Relaxed structures from a DFT study of one Ne atom in amorphous La2Si2O7

They can include metastable forms, forms that only their symmetry keeps from distorting, and reference structures, such as a clean host or a free molecule. Many lattices were held, and may come from another functional. Learned potentials proposed many of the starting structures, and made any amorphous part.

A cell of the film with one added Ne (20 La, 1 Ne, 70 O and 20 Si atoms), relaxed in r2SCAN+rVV10:
111
Lattice="11.6534 -0.298 -0.0912 -0.302 11.5676 0.1782 -0.0929 0.1776 11.7196" pbc="T T T"
O 10.62 2.711 0.021
O 0.921 4.836 0.077
O 1.085 7.424 0.117
La 6.456 5.535 0.193
O 4.807 3.424 0.329
O 1.445 2.291 0.505
La 8.249 2.044 0.749
Si 0.378 3.455 0.794
La 9.204 8.646 0.758
Ne 6.108 10.681 0.816
O 10.672 6.032 1.209
O 9.866 11.033 1.187
O 5.438 7.951 1.343
La 3.069 7.375 1.509
O 3.61 11.156 1.598
O 6.121 1.447 1.733
Si 5.403 2.881 1.719
O 6.654 3.915 1.996
O 7.486 6.588 2.179
O 0.221 3.848 2.397
O 3.826 5.48 2.437
O 7.604 9.182 2.411
Si 6.554 7.924 2.524
Si 10.002 -0.043 2.556
O 11.018 1.243 2.744
O 8.488 0.468 2.779
O 9.192 3.155 2.785
Si 10.932 6.468 2.773
O 10.286 7.969 2.852
O 4.399 2.94 3.015
O 2.756 9.118 3.075
Si 3.089 10.712 3.061
Si 10.696 2.795 3.188
O 0.855 6.923 3.292
O 1.618 11.404 3.269
Si 4.07 4.467 3.651
La 7.835 4.843 3.779
O 10.275 5.445 3.825
O 10.218 10.451 3.806
La 6.464 0.721 4.065
O 6.155 7.909 4.103
La 0.544 9.426 4.108
O 4.078 11.2 4.221
La 1.81 1.689 4.457
O 2.715 4.094 4.512
O 5.278 4.911 4.637
O 11.188 2.845 4.739
La 8.573 8.965 4.651
La 0.797 5.242 5.163
O 7.158 2.522 5.503
O 8.19 6.727 5.611
O 10.62 8.46 5.737
O 8.058 11.133 5.675
O 3.468 1.665 5.891
O 0.988 10.97 5.944
O 8.757 4.326 6.168
La 5.714 6.998 6.268
O 1.234 7.6 6.411
O 5.684 11.166 6.417
O 3.387 6.125 6.458
La 9.628 1.439 6.583
O 10.696 6.025 6.614
Si 9.044 5.856 6.671
O 3.659 8.702 6.67
Si 7.385 3.513 6.786
Si 11.333 7.54 6.818
O 0.64 1.54 6.883
La 4.004 3.701 6.879
Si 7.106 10.672 6.937
La 3.463 11.086 6.929
O 6.255 4.602 7.1
Si 2.75 7.461 7.086
O 1.555 3.949 7.157
O 7.311 9.08 7.193
Si 0.293 11.437 7.358
O 10.383 10.978 7.611
Si 0.676 2.849 7.934
O 7.968 0.027 8.007
O 8.054 2.745 8.018
O 10.776 2.978 7.971
O 8.639 6.144 8.191
O 11.225 8.068 8.295
O 1.348 10.966 8.494
O 4.436 1.964 8.671
O 5.196 7.178 8.735
O 2.58 7.305 8.742
O 3.71 4.871 9.142
La 8.963 8.445 9.079
O 4.707 10.83 9.078
O 1.155 2.317 9.376
Si 3.901 6.444 9.416
Si 5.016 0.746 9.544
La 9.413 4.158 9.601
Si 7.903 0.204 9.651
O 6.533 0.989 10.138
La 1.02 9.181 10.088
O 9.103 1.105 10.229
O 10.629 6.117 10.329
O 7.576 10.239 10.366
La 5.514 8.917 10.495
La 3.019 3.12 10.589
O 10.473 9.484 10.638
O 3.964 0.725 10.827
La 11.386 0.532 10.897
O 7.611 7.636 10.941
O 4.083 6.765 11.001
O 7.808 4.11 11.17
O 3.341 9.574 11.342
O 1.34 11.126 11.626
Si -0.084 6.401 11.703
Si 2.934 11.07 11.843

A cell of the film with one added Ne (20 La, 1 Ne, 70 O and 20 Si atoms), relaxed in r2SCAN+rVV10:
111
Lattice="11.6534 -0.298 -0.0912 -0.302 11.5676 0.1782 -0.0929 0.1776 11.7196" pbc="T T T"
O 10.657 2.684 0.027
O 0.935 4.835 0.082
La 6.477 5.534 0.228
O 4.845 3.396 0.314
O 1.48 2.295 0.521
La 8.277 2.039 0.779
Si 0.404 3.452 0.803
La 9.164 8.704 0.752
O 10.67 6.025 1.194
O 9.875 11.071 1.2
O 5.418 7.968 1.333
La 3.05 7.361 1.498
O 3.663 11.092 1.591
O 6.133 1.41 1.726
Si 5.414 2.847 1.714
O 6.655 3.887 2.02
O 7.462 6.619 2.203
O 0.243 3.852 2.405
O 3.823 5.457 2.396
O 7.557 9.234 2.396
Si 6.524 7.961 2.525
Si 10.028 -0.027 2.577
O 8.522 0.491 2.823
O 11.051 1.251 2.779
O 9.217 3.165 2.784
Si 10.923 6.482 2.753
O 10.275 7.983 2.825
O 4.388 2.919 2.995
O 2.764 9.092 3.084
Si 3.123 10.68 3.06
Si 10.715 2.809 3.199
O 0.848 6.938 3.27
O 1.659 11.395 3.256
Si 4.067 4.456 3.621
La 7.84 4.842 3.781
O 10.273 5.467 3.817
O 10.232 10.45 3.811
La 6.478 0.695 4.063
O 6.136 7.952 4.106
La 0.554 9.425 4.099
O 4.109 11.16 4.226
La 1.819 1.692 4.429
O 2.714 4.097 4.493
O 5.27 4.916 4.601
La 8.57 8.964 4.639
O 11.199 2.87 4.751
La 0.802 5.26 5.155
O 7.197 2.517 5.461
O 8.183 6.734 5.616
O 10.613 8.466 5.723
O 8.059 11.102 5.703
O 3.481 1.673 5.86
O 1 10.972 5.933
O 8.77 4.33 6.159
La 5.701 7.003 6.257
O 3.364 6.138 6.445
O 1.225 7.627 6.409
O 5.695 11.21 6.457
La 9.631 1.424 6.58
O 10.691 6.036 6.613
Si 7.396 3.506 6.749
Si 9.041 5.858 6.672
O 3.663 8.712 6.664
Si 11.322 7.554 6.813
O 0.654 1.541 6.875
La 3.983 3.705 6.858
La 3.468 11.098 6.927
O 6.253 4.592 7.028
Si 7.101 10.662 6.969
O 1.537 3.953 7.138
Si 2.742 7.48 7.081
O 7.273 9.066 7.22
Si 0.303 11.439 7.346
O 10.393 10.981 7.595
Si 0.677 2.848 7.928
O 8.043 2.737 7.993
O 10.771 2.954 7.982
O 7.991 -0.024 8.058
O 8.632 6.131 8.195
O 11.197 8.08 8.29
O 1.351 10.966 8.487
O 4.397 1.921 8.645
O 5.177 7.143 8.727
O 2.568 7.335 8.737
O 3.61 4.878 9.115
La 8.939 8.436 9.085
O 4.704 10.806 9.089
O 1.165 2.322 9.372
Si 3.868 6.437 9.409
Si 4.995 0.727 9.541
Ne 6.04 3.93 9.567
La 9.421 4.15 9.609
Si 7.883 0.201 9.696
O 6.508 1.003 10.131
La 1.001 9.188 10.083
O 9.084 1.113 10.258
O 10.648 6.093 10.307
La 5.489 8.903 10.502
O 7.534 10.257 10.472
La 3.022 3.123 10.594
O 10.446 9.498 10.631
O 3.945 0.71 10.827
La 11.394 0.545 10.892
O 7.604 7.63 10.937
O 4.072 6.741 10.997
O 7.931 4.162 11.287
O 3.312 9.555 11.319
Si -0.083 6.392 11.693
O 1.333 11.121 11.657
O 0.986 7.601 11.82
Si 2.932 11.05 11.848

A cell of the film with one added Ne (20 La, 1 Ne, 70 O and 20 Si atoms), relaxed in r2SCAN+rVV10:
111
Lattice="11.6534 -0.298 -0.0912 -0.302 11.5676 0.1782 -0.0929 0.1776 11.7196" pbc="T T T"
O 10.565 2.693 0.03
Si 3.011 10.886 0.145
La 6.416 5.519 0.224
O 0.971 7.469 0.151
O 4.795 3.378 0.326
O 1.423 2.386 0.476
La 8.215 2.029 0.772
Si 0.314 3.506 0.773
La 9.156 8.676 0.777
O 9.858 11.027 1.227
O 10.562 6.071 1.276
O 5.369 7.988 1.379
La 3.007 7.364 1.506
O 3.651 11.105 1.605
O 6.095 1.393 1.743
Si 5.379 2.831 1.72
O 6.632 3.865 2.003
O 7.406 6.598 2.218
O 0.18 3.896 2.379
O 3.816 5.471 2.415
O 7.547 9.213 2.408
Si 10.006 -0.024 2.588
Si 6.496 7.954 2.551
O 11.024 1.268 2.728
O 8.496 0.489 2.825
O 9.175 3.168 2.789
Si 10.868 6.5 2.828
O 10.231 8.006 2.903
O 4.362 2.919 3.004
O 2.731 9.1 3.079
Si 3.105 10.687 3.07
Si 10.682 2.814 3.182
O 0.801 6.944 3.309
O 1.648 11.414 3.271
Si 4.053 4.456 3.631
La 7.791 4.833 3.791
O 10.229 5.467 3.878
O 10.222 10.493 3.859
La 6.459 0.682 4.09
O 6.131 7.954 4.14
La 0.534 9.442 4.115
O 4.097 11.146 4.238
La 1.801 1.695 4.462
O 2.698 4.1 4.495
O 5.263 4.89 4.619
O 11.184 2.857 4.73
La 8.565 8.963 4.663
La 0.779 5.241 5.165
O 7.142 2.493 5.529
O 8.172 6.722 5.623
O 10.617 8.458 5.749
O 8.044 11.103 5.719
O 3.476 1.656 5.879
O 0.998 10.947 5.949
O 8.743 4.308 6.16
La 5.715 7.02 6.301
O 1.226 7.592 6.434
O 3.384 6.125 6.481
O 5.681 11.139 6.457
La 9.609 1.411 6.598
O 10.684 6.02 6.624
Si 9.034 5.837 6.666
O 3.661 8.701 6.66
Si 7.376 3.502 6.796
Si 11.322 7.537 6.832
O 0.614 1.513 6.862
La 4.002 3.699 6.864
La 3.458 11.081 6.944
Si 7.098 10.637 6.985
O 1.554 3.888 7.103
O 6.246 4.596 7.094
Si 2.749 7.469 7.095
O 7.302 9.046 7.239
Si 0.278 11.414 7.35
O 10.368 10.955 7.591
Si 0.666 2.817 7.912
O 8.045 2.748 8.039
O 10.77 2.962 7.972
O 7.957 -0.016 8.064
O 8.624 6.098 8.191
O 11.211 8.041 8.318
O 1.329 10.963 8.497
O 4.435 1.949 8.678
O 5.208 7.174 8.772
O 2.601 7.346 8.754
Ne 0.693 5.525 9.01
O 3.688 4.882 9.137
O 4.694 10.816 9.101
La 8.947 8.349 9.152
O 1.155 2.294 9.354
Si 3.897 6.451 9.428
Si 5.005 0.732 9.563
La 9.38 4.143 9.622
Si 7.883 0.176 9.706
La 0.987 9.214 10.107
O 6.513 0.968 10.18
O 9.082 1.092 10.26
O 10.389 6.288 10.427
O 7.545 10.23 10.471
La 3.014 3.108 10.566
La 5.483 8.922 10.555
O 10.445 9.527 10.65
O 3.94 0.714 10.837
La 11.362 0.542 10.923
O 4.049 6.751 11.022
O 7.535 7.623 10.992
O 7.779 4.103 11.174
O 3.278 9.561 11.343
O 0.642 5.084 11.741
Si -0.244 6.487 11.74
O 1.322 11.157 11.676

A cell of the film with one added Ne (20 La, 1 Ne, 70 O and 20 Si atoms), relaxed in r2SCAN+rVV10:
111
Lattice="11.6534 -0.298 -0.0912 -0.302 11.5676 0.1782 -0.0929 0.1776 11.7196" pbc="T T T"
O 10.563 2.716 -0.002
La 6.416 5.49 0.143
O 4.746 3.404 0.34
O 1.389 2.255 0.485
La 8.199 1.986 0.708
Si 0.333 3.433 0.763
La 9.223 8.638 0.753
Ne 9.036 4.893 1.099
O 10.915 6.277 1.165
O 9.919 11.009 1.181
O 5.407 8.03 1.322
La 3.084 7.398 1.48
O 3.658 11.129 1.574
O 6.09 1.404 1.701
Si 5.388 2.851 1.703
O 6.663 3.867 1.94
O 7.399 6.593 2.176
O 0.16 3.862 2.351
O 3.84 5.49 2.4
O 7.601 9.199 2.358
Si 10.027 -0.049 2.54
Si 6.526 7.965 2.501
O 8.495 0.426 2.726
O 11.033 1.241 2.743
Si 10.991 6.528 2.777
O 9.149 3.064 2.874
O 10.281 7.995 2.897
O 4.415 2.946 3.02
Si 3.109 10.717 3.038
O 2.759 9.128 3.061
Si 10.686 2.787 3.193
O 1.642 11.424 3.233
O 0.888 6.982 3.372
Si 4.086 4.489 3.627
La 7.817 4.829 3.75
O 10.288 5.43 3.715
O 10.232 10.467 3.816
La 6.494 0.69 4.035
O 6.14 7.991 4.087
La 0.565 9.462 4.131
O 4.084 11.216 4.207
La 1.846 1.708 4.423
O 2.733 4.12 4.491
O 5.3 4.952 4.595
La 8.584 8.96 4.62
O 11.235 2.857 4.726
La 0.812 5.251 5.159
O 7.125 2.53 5.438
O 8.185 6.713 5.566
O 8.09 11.127 5.677
O 10.621 8.495 5.758
O 3.48 1.689 5.888
O 1.013 11.012 5.925
O 8.757 4.31 6.126
La 5.718 7.022 6.235
O 3.393 6.137 6.44
O 1.232 7.61 6.418
O 5.716 11.145 6.396
La 9.646 1.429 6.552
Si 9.039 5.842 6.63
O 10.687 6.032 6.559
O 3.657 8.716 6.641
Si 7.377 3.496 6.731
Si 11.327 7.541 6.812
O 0.664 1.581 6.855
La 4.012 3.715 6.881
Si 7.132 10.649 6.93
La 3.495 11.103 6.905
O 6.264 4.595 7.069
Si 2.757 7.472 7.071
O 1.56 3.989 7.174
O 7.336 9.057 7.174
Si 0.329 11.485 7.341
O 10.428 11.017 7.622
O 8.045 2.695 7.944
Si 0.67 2.877 7.92
O 10.765 2.991 7.943
O 7.981 -0.022 8.022
O 8.639 6.12 8.153
O 11.215 8.024 8.305
O 1.395 11.011 8.463
O 4.459 1.985 8.673
O 5.216 7.193 8.709
O 2.607 7.322 8.727
O 3.725 4.885 9.139
La 8.958 8.382 9.092
O 4.709 10.844 9.061
O 1.133 2.323 9.361
Si 3.925 6.46 9.397
Si 5.017 0.754 9.541
La 9.348 4.106 9.569
Si 7.902 0.171 9.66
La 1.049 9.221 10.028
O 6.533 0.951 10.162
O 9.097 1.087 10.222
O 10.596 6.045 10.337
O 7.582 10.22 10.417
La 5.521 8.929 10.512
La 2.987 3.133 10.574
O 10.487 9.449 10.63
O 3.946 0.738 10.809
La 11.387 0.515 10.874
O 7.616 7.587 10.939
O 7.632 3.976 11.006
O 4.14 6.768 10.985
O 3.345 9.584 11.302
Si 0.009 6.396 11.607
O 1.184 7.504 11.588
O 1.347 11.121 11.631
O 0.835 4.964 11.759
Si 2.944 11.072 11.829

A cell of the film with one added Ne (20 La, 1 Ne, 70 O and 20 Si atoms), relaxed in r2SCAN+rVV10:
111
Lattice="11.8269 -0.1896 -0.4347 -0.1991 11.0832 0.3887 -0.4164 0.3654 11.9932" pbc="T T T"
La 5.897 4.274 0.132
O 1.174 4.444 0.539
Ne 10.388 3.187 0.775
O 10.934 5.938 0.837
O 3.733 3.548 0.862
O 4.841 6.558 1.048
La 7.685 9.964 1.267
La 11.674 0.875 1.447
Si 2.328 3.919 1.556
O 9.703 8.595 1.558
O 6.438 2.536 1.711
O 0.929 8.625 1.761
O 8.639 0.895 1.893
O 7.152 7.677 1.901
La 4.066 1.217 1.986
O 1.757 2.502 2.138
La 8.913 6.073 2.319
Si 5.863 6.812 2.321
O 3.436 9.384 2.358
Si 7.755 2.074 2.562
O 6.381 5.313 2.653
O 5.853 10.191 2.73
O 1.685 11.107 2.747
O 8.822 3.377 2.823
O 2.369 4.924 2.824
Si 1.834 9.5 2.777
Si 10.066 8.909 3.12
O 11.123 10.146 3.191
La 0.842 6.647 3.338
O 10.893 4.791 3.431
Si 4.696 9.218 3.356
O 11.18 2.067 3.503
O 5.066 7.634 3.465
O 10.656 7.52 3.734
Si 10.211 3.347 3.775
O 4.093 2.344 3.928
O 8.746 9.485 3.868
O 7.194 1.746 4.061
O 1.691 8.763 4.223
La 2.049 3.125 4.578
La 5.818 3.875 4.652
O 8.405 6.347 4.656
O 4.497 9.862 4.825
La 6.929 10.532 5.093
O 9.822 3.484 5.333
O 3.693 4.524 5.532
La 10.75 10.703 5.509
O 1.279 5.559 5.613
La 10.517 5.715 5.932
O 8.951 0.054 6.015
O 6.147 5.935 6.018
Si 7.529 6.782 5.96
O 3.445 7.15 6.053
Si 2.795 5.693 6.222
O 7.121 8.348 6.303
La 2.765 9.378 6.322
O 11.4 1.407 6.737
O 7.19 3.353 6.676
O 2.005 2.557 6.859
O 1.117 11.025 6.862
La 9.204 2.072 7.128
O 10.398 9.026 7.132
O 8.545 6.362 7.206
Si 1.14 1.281 7.403
O 6.392 11.149 7.611
O 3.678 11.115 7.666
Si 5.23 0.649 7.812
O 5.124 2.334 7.793
O 2.965 5.428 7.863
La 5.058 6.879 7.94
Si 6.428 3.32 8.078
O 10.207 4.236 8.112
O -0.04 7.05 8.103
Si 11.111 8.191 8.323
La 8.267 9.507 8.259
O 3.244 8.451 8.542
O 6.11 4.739 8.754
O 9.672 0.209 8.908
O 1.682 1.178 8.944
La 2.922 3.296 8.898
O 7.489 2.477 9.101
Si 11.234 3.885 9.314
O 6.907 7.702 9.296
O 5.093 0.384 9.449
La 8.427 5.658 9.441
O 9.872 7.844 9.374
O 0.953 4.455 9.593
La 1.826 6.843 9.626
O 0.444 9.152 9.617
O 11.097 2.31 9.678
La 2.617 10.261 9.976
Si 10.307 0.968 10.158
O 4.704 2.858 10.519
O 4.242 6.336 10.535
O 10.54 4.767 10.568
Si 5.026 1.306 10.811
Si 7.697 2.347 10.759
Si 6.983 8.026 10.911
O 9.088 1.585 11.096
O 8.019 9.252 11.113
O 6.593 1.258 11.342
O 7.603 3.839 11.29
O 0.248 7.073 11.341
O 2.821 8.39 11.395
O 5.494 8.6 11.355
O 7.392 6.59 11.566
Si 4.192 7.608 11.567
La 10.709 8.758 11.55
O 10.968 11.186 11.605
O 3.934 0.59 11.716
Si -0.406 5.837 12.098

A cell of the film (20 La, 70 O and 20 Si atoms), relaxed in r2SCAN+rVV10:
110
Lattice="11.8269 -0.1896 -0.4347 -0.1991 11.0832 0.3887 -0.4164 0.3654 11.9932" pbc="T T T"
La 5.952 4.261 0.035
Si 0.019 5.307 0.272
O 1.616 5.24 0.651
O 3.808 3.613 0.904
O 11.046 5.946 0.971
O 4.834 6.462 0.987
La 11.488 1.141 1.31
La 7.725 9.978 1.295
O 6.547 2.617 1.638
Si 2.461 4.163 1.595
O 9.662 8.418 1.604
O 0.964 8.656 1.676
O 8.749 0.977 1.843
La 3.975 1.284 1.845
O 7.074 7.705 1.854
O 1.583 2.834 1.965
O 1.739 0.198 2.108
La 8.867 6.106 2.322
Si 5.797 6.826 2.28
O 3.389 9.654 2.38
Si 7.831 2.136 2.519
O 6.365 5.368 2.705
Si 1.741 9.677 2.682
O 5.868 10.222 2.733
O 8.915 3.43 2.81
O 2.592 4.98 2.995
O 11.057 10.248 3.009
Si 10.097 8.94 3.095
La 0.973 6.723 3.26
O 4.896 7.684 3.316
Si 4.657 9.299 3.33
O 10.956 4.873 3.425
O 11.215 2.133 3.545
O 4.034 2.329 3.842
Si 10.274 3.442 3.807
O 10.778 7.642 3.827
O 8.753 9.516 3.818
O 7.233 1.786 3.995
O 1.641 8.957 4.148
La 2.019 3.128 4.545
La 5.761 3.89 4.63
O 8.437 6.412 4.628
O 4.524 9.823 4.853
La 6.93 10.572 5.071
O 9.917 3.629 5.376
La 10.751 10.794 5.409
O 3.674 4.48 5.646
O 1.266 5.62 5.569
La 10.611 5.964 5.741
O 8.962 0.152 5.975
O 6.172 5.956 6.014
Si 7.572 6.764 5.976
O 3.449 7.121 6.056
Si 2.752 5.684 6.246
O 7.25 8.348 6.297
La 2.735 9.348 6.297
O 7.148 3.326 6.617
O 1.162 11.151 6.644
O 11.407 1.369 6.788
O 1.95 2.635 6.85
La 9.251 2.161 7.13
O 10.505 9.138 7.087
O 8.618 6.24 7.176
Si 1.17 1.285 7.341
O 6.364 11.121 7.527
O 5.085 2.27 7.74
O 3.684 10.986 7.684
Si 5.218 0.596 7.782
O 2.792 5.451 7.898
Si 6.382 3.286 8.02
La 5.003 6.814 7.986
O -0.12 7.079 8.109
La 8.233 9.581 8.206
Si 11.083 8.261 8.314
O 3.109 8.362 8.578
O 5.984 4.676 8.706
O 1.797 1.075 8.835
O 9.639 0.265 8.878
La 2.944 3.283 8.877
O 10.161 3.894 8.868
O 7.429 2.428 9.028
O 6.899 7.694 9.245
O 9.751 8.021 9.272
O 5.157 0.333 9.421
La 8.654 5.727 9.459
La 1.639 6.71 9.715
O 0.394 9.056 9.764
Si 11.38 3.494 9.864
O 1.011 4.256 9.906
La 2.661 10.162 9.986
Si 10.276 0.812 10.223
O -0.329 2.066 10.457
O 4.686 2.793 10.527
O 4.149 6.219 10.485
O 11.263 6.352 10.493
Si 7.728 2.393 10.665
Si 5.093 1.254 10.783
Si 6.918 8.022 10.86
O 9.148 1.718 11.02
O 7.901 9.278 11.131
O 7.652 3.903 11.151
O 5.37 8.5 11.234
O 6.663 1.288 11.308
O 10.952 3.964 11.44
O 2.694 8.227 11.414
O 7.422 6.617 11.536
Si 4.102 7.487 11.516
La 10.596 8.59 11.57
O 4.046 0.492 11.707
O 10.574 10.905 11.781

A cell of the film with one added Ne (20 La, 1 Ne, 70 O and 20 Si atoms), relaxed in r2SCAN+rVV10:
111
Lattice="11.8146 0.2902 0.0813 0.3112 12.132 0.1225 0.0809 0.1179 11.0929" pbc="T T T"
Si 0.485 2.535 0.064
O 7.077 2.536 0.225
O 3.94 8.635 0.235
O 6.571 8.334 0.315
La 8.481 6.909 0.499
Si 5.174 7.535 0.544
O 9.979 8.843 0.749
O 10.901 11.282 0.673
O 11.13 1.935 0.802
La 3.394 3.142 1.019
Si 3.535 10.068 0.994
O 1.02 3.585 1.168
O 4.896 10.872 1.278
La 0.595 5.854 1.439
O 7.861 11.778 1.41
O 7.316 4.954 1.533
Si 6.964 3.367 1.665
La 0.853 11.979 1.934
O 5.483 2.871 2.119
O 3.165 5.249 2.175
O 5.036 7.246 2.152
O 2.774 9.738 2.417
La 5.67 0.405 2.582
O 2.919 1.208 2.567
La 9.571 10.459 2.625
O 1.287 7.522 2.676
O 8.043 2.843 2.783
O 8.317 7.708 2.759
Si 4.187 6.136 3.03
O 11.973 10.183 3.098
O 10.038 0.37 3.159
O 10.696 5.816 3.178
Si 1.475 8.985 3.231
O 6.825 9.929 3.388
Ne 11.851 2.823 3.848
O 5.339 5.222 3.817
La 7.894 5.52 3.836
Si 7.558 8.594 3.892
Si 2.75 0.475 4.017
O 3.6 7.05 4.207
O 1.627 11.874 4.204
O 4.357 11.629 4.31
La 4.638 9.223 4.355
O 6.792 0.632 4.589
La 9.116 1.731 4.566
O 6.632 7.627 4.748
Si 10.929 5.797 4.78
O 2.017 9.029 4.774
O 8.886 9.21 4.766
O 4.558 3.189 5.178
O 2.679 1.482 5.321
O 0.57 5.054 5.285
Si 5.272 4.635 5.358
O 9.649 4.936 5.358
O 10.829 7.382 5.366
O 6.838 4.427 5.738
Si 9.738 8.44 5.923
La 2.32 6.842 6.124
Si 6.423 0.566 6.162
Si 3.835 2.191 6.204
La 0.947 10.546 6.242
O 4.41 5.471 6.425
O 10.82 12.306 6.529
O 4.979 1.119 6.689
O 4.644 9.303 6.679
O 7.762 1.25 6.785
O 10.367 2.707 6.814
O 8.707 7.557 6.809
O 6.699 11.12 6.843
O 10.429 9.531 6.872
La 0.717 3.552 7.162
O 1.212 8.405 7.405
Si 10.876 1.324 7.532
O 3.115 2.769 7.518
La 8.414 4.011 7.559
Si 5.689 10.017 7.646
O 0.631 1.233 7.75
La 9.057 11.312 7.88
O 2.323 11.002 7.984
O 1.282 5.589 8.081
Si 7.836 7.628 8.2
O 6.895 8.993 8.201
O 10.451 5.228 8.298
O 7.153 6.187 8.347
O 3.338 6.948 8.625
La 11.239 7.595 8.65
O 10.018 0.878 8.823
O 6.442 3.26 8.825
La 5.044 5.203 8.779
La 2.877 0.642 8.989
O 5.066 10.717 8.97
La 2.431 9.168 9.276
Si 2.223 5.99 9.372
O 8.923 7.876 9.371
O 7.093 0.733 9.608
O 11.656 9.692 9.748
Si 10.463 4.61 9.816
O 9.219 3.612 9.9
O 11.872 3.725 9.878
Si 6.296 2.111 9.958
O 2.928 4.724 10.063
O 9.169 10.72 10.091
O 1.289 6.957 10.291
O 4.752 1.861 10.392
O 1.826 1.696 10.816
O 5.234 6.329 10.78
Si 10.54 10.136 10.811
La 6.796 10.713 10.777
O 10.562 5.833 10.884
La 9.18 1.23 11.029
O 2.566 10.931 11.118

A cell of the film with one added Ne (20 La, 1 Ne, 70 O and 20 Si atoms), relaxed in r2SCAN+rVV10:
111
Lattice="11.8146 0.2902 0.0813 0.3112 12.132 0.1225 0.0809 0.1179 11.0929" pbc="T T T"
Si 0.497 2.493 0.065
O 7.087 2.478 0.24
O 6.529 8.286 0.309
O 3.921 8.62 0.254
La 8.409 6.842 0.447
Si 5.132 7.499 0.564
O 10.884 11.254 0.693
O 11.133 1.899 0.787
O 9.773 8.893 0.76
La 3.403 3.094 1.028
Si 3.566 10.076 0.99
O 1.036 3.528 1.18
O 4.936 10.878 1.227
O 7.884 11.772 1.413
O 7.285 4.905 1.507
La 0.626 5.784 1.488
Si 6.962 3.32 1.668
La 0.866 11.968 1.95
O 5.489 2.818 2.133
O 3.157 5.184 2.214
O 4.993 7.218 2.173
O 2.846 9.797 2.441
O 1.435 7.565 2.508
La 5.68 0.377 2.578
O 2.955 1.165 2.582
O 8.219 7.504 2.726
La 9.533 10.532 2.665
O 8.036 2.856 2.819
Ne 10.696 8.05 2.973
Si 4.174 6.09 3.056
O 12.034 10.191 3.062
O 10.092 0.4 3.187
O 10.775 5.591 3.241
Si 1.538 8.991 3.183
O 6.888 9.845 3.325
O 5.343 5.187 3.839
La 7.892 5.397 3.828
Si 7.559 8.481 3.843
Si 2.787 0.431 4.033
O 3.589 6.987 4.247
O 1.658 11.844 4.226
O 4.399 11.587 4.315
La 4.669 9.166 4.363
O 6.871 0.563 4.566
La 9.18 1.765 4.596
O 2.019 8.967 4.747
O 8.929 9.038 4.689
Si 10.942 5.605 4.845
O 6.598 7.603 4.756
O 4.558 3.17 5.196
O 2.722 1.423 5.348
Si 5.27 4.614 5.388
O 9.633 4.757 5.376
O 0.586 4.9 5.358
O 10.814 7.193 5.44
O 6.83 4.406 5.785
Si 9.731 8.31 5.907
Si 6.482 0.521 6.136
Si 3.879 2.14 6.22
La 2.322 6.795 6.163
La 0.999 10.496 6.237
O 4.407 5.443 6.46
O 10.871 12.248 6.523
O 5.047 1.082 6.662
O 4.652 9.303 6.672
O 7.813 1.218 6.767
O 10.433 2.654 6.835
O 8.658 7.477 6.793
O 10.418 9.433 6.824
O 6.745 11.077 6.828
La 0.796 3.467 7.24
O 1.201 8.364 7.421
Si 10.923 1.261 7.535
O 3.174 2.695 7.552
La 8.431 3.947 7.581
Si 5.705 10.001 7.642
O 0.675 1.145 7.781
La 9.098 11.248 7.838
O 2.338 10.921 8.018
O 1.285 5.552 8.099
Si 7.83 7.593 8.204
O 6.885 8.952 8.198
O 10.44 5.196 8.321
O 7.166 6.153 8.437
O 3.33 6.916 8.658
La 11.232 7.538 8.655
O 10.038 0.826 8.806
O 6.456 3.227 8.844
La 5.048 5.162 8.806
La 2.916 0.56 9.019
O 5.11 10.72 8.967
O 8.935 7.89 9.348
La 2.37 9.112 9.341
Si 2.222 5.942 9.396
O 7.087 0.698 9.603
Si 10.466 4.581 9.838
O 11.622 9.601 9.825
O 9.229 3.571 9.921
O 11.881 3.702 9.89
Si 6.298 2.07 9.968
O 9.182 10.755 10.048
O 2.927 4.665 10.064
O 1.277 6.887 10.322
O 4.755 1.841 10.406
O 1.839 1.66 10.812
O 5.181 6.282 10.817
Si 10.485 10.115 10.838
La 6.846 10.657 10.771
O 10.554 5.801 10.91
La 9.195 1.195 10.986
O 2.581 10.924 11.119
